{"compound": "S2Sb2Se", "system": "two-dimensional (2D) nanosheet", "method": "DFT (LDA)", "calculated energy gap [eV]": 0.77}